First-principles data

1. monoclinic HfO₂, Sn_{Hf}–Si_{Hf}, charge state 0, C1 symmetry: RPBE at r2SCAN's lattice average distance between the defect Si atom and 4 neighboring O atoms 1.698 angstrom